Simulation summary

| Compound | Symmetry | Case | Theory | Remark | Formation energy [eV] |
|---|---|---|---|---|---|
| In₂MgSe₄ | R3̄m, rhombohedral | neutral Se monovacancy (3-fold site), 28 atoms per supercell, pure elements as reference | rev-vdW-DF2 | - | 2.24 |
| InAl₃P₂Sb₂ | P1, triclinic | neutral antisite P on the Sb sublattice (next to 4 Al), 32 atoms per supercell, pure elements as reference | PBE+rVV10L | doubtful: it includes the strain energy of another functional's geometry | -0.54 |
| β-Ge₃N₄ | P6₃/m, hexagonal | neutral N monovacancy (site 2 of 2), N-rich limit, 28-atom supercell | r2SCAN | doubtful: it includes the strain energy of another functional's geometry | 3.22 |
| Ge7Sn | P3m1 | neutral Ge-on-Sn antisite, under +3% of biaxial strain in the (0001) plane, 32-atom cell, Sn-rich | PET-MAD-S 1.6 (machine-learned potential) | - | 0.00 |
| Al5P2As3 | R3m | neutral Al vacancy (site 3 of 5), 70-atom cell, from the pure elements | r2SCAN | doubtful: it includes the strain energy of another functional's geometry | 5.25 |
| ZrHfCN | R3m, rhombohedral | neutral antisite Zr on the Hf sublattice, referenced to the elemental phases, 28 atoms per supercell, biaxial ε_∥ = +2% in (0001) | PET-OMAD-S (machine-learned potential) | - | 0.04 |
| Al₂Ce | Fd3̄m, cubic | neutral antisite Al on the Ce sublattice, Al-rich limit, 24-atom supercell | PBEsol | - | 0.04 |
| NbTaN₂ | Pmma, orthorhombic | neutral N monovacancy (next to 4 Nb and 2 Ta), 32 atoms per supercell, pure elements as reference | LDA | doubtful: it includes the strain energy of another functional's geometry | 4.13 |
| MoW₃Se₄Te₄ | Pm, monoclinic | neutral antisite W on the Te sublattice (site 4 of 4), 24 atoms per supercell, pure elements as reference | optB88-vdW | doubtful: it includes the strain energy of another functional's geometry | 4.02 |
| AgLi₃ | Fm3̄m, cubic | neutral antisite Li on the Ag sublattice, Li-rich limit, 32-atom supercell | r2SCAN | - | 0.11 |
| Be₂KBO₃F₂ | R32, rhombohedral | neutral Be monovacancy, 36 atoms per supercell, pure elements as reference | PBE | - | 10.01 |
| 2H-WSe2 | P63/mmc | neutral W vacancy, 24-atom cell, W-rich | rev-vdW-DF2 | - | 4.61 |